First-principles data

At the VASP (PBE+U) level, Ba in 10 nm of Ga20In16N36 shows a defect energy level relative to the valence band maximum of 1.021 eV, an activation energy for electron capture of 0.0597 eV, a log10 of the Shockley–Read–Hall lifetime of -9.36 s and a base-10 logarithm of the internal quantum efficiency at 10 A·cm⁻² of -1.62 %. According to VASP (HSE06 on PBE+U geometries), Ba–O in 700 nm of Ga13In23N36, doped to 1e17 cm⁻³ has a defect energy level relative to the valence band maximum of 0.6293 eV, a V_oc of 0.748 V and a log10(J_dark) of -8.93 A/cm². According to VASP (PBE+U), Mg-doped Al13Ga23N36 has a defect energy level relative to the valence band maximum of 0.4290 eV, a barrier to non-radiative hole capture of 0.000873 eV, a log10(c_p) of -4.72 cm³/s and a deep-level transient spectroscopy (DLTS) peak temperature of 174 K. At the VASP (PBE+U) level, Sr-doped GaN shows a defect energy level relative to the valence band maximum of 0.9905 eV, a deep-level transient spectroscopy (DLTS) peak temperature of 452 K, an emission energy of 1.82 eV and a radiative electron capture rate constant of 0.101 10⁻¹³ cm³/s. According to VASP (PBE+U), C-doped Al22Ga8In6N36 has a defect energy level relative to the valence band maximum of 1.254 eV, a log10(c_p) of -11.1 cm³/s, a deep-level transient spectroscopy (DLTS) peak temperature of 699 K and a radiative electron capture rate constant of 0.241 10⁻¹³ cm³/s. According to VASP (PBE), the Mg–P complex in Ga35In1N36 has a defect energy level relative to the valence band maximum of 0.5934 eV, a deep-level transient spectroscopy (DLTS) peak temperature of 275 K, an emission energy of 2.37 eV and a radiative electron capture rate constant of 1.53 10⁻¹³ cm³/s. According to VASP (PBE+U), Ca in 20 nm of Ga26In10N36 has a defect energy level relative to the valence band maximum of 0.5207 eV and a log10 of the Shockley–Read–Hall lifetime of -3.90 s. According to VASP (HSE06 on PBE+U geometries), the lithium–oxygen complex in 10 nm thick Ga28In8N36 has a defect energy level relative to the valence band maximum of 0.7853 eV and a log10 of the Shockley–Read–Hall lifetime of -5.94 s.